Simulation summary

Task: estimate the LDA result for AuGaTe2 (space group P3m1).
Answer: volume 29.5 Å³/atom

Q: What does PET-OMAD-S (machine-learned potential) give for SiGe (space group Pm)?
A: The volume is 21.2 Å³/atom.

Q: What does LDA give for CoNiGeSi (space group P21)?
A: The volume is 11.2 Å³/atom.

Q: What does PBE give for Al3GaS6 (space group R3)?
A: The volume is 17.8 Å³/atom.

Task: estimate the rev-vdW-DF2 result for PtGeO2 (space group P4mm).
Answer: volume 13.9 Å³/atom

Task: estimate the MACE-MPA-0+D3(BJ) (machine-learned potential) result for In3GaAs2P2 (space group P-4m2).
Answer: volume 25.7 Å³/atom

Q: What does PBE give for cubic perovskite CaHfO3 (space group Pm-3m)?
A: The volume is 14.0 Å³/atom.

Q: What does r2SCAN give for Ge2HfTiO6 (space group I4mm) (at 6 GPa)?
A: The volume is 12.3 Å³/atom.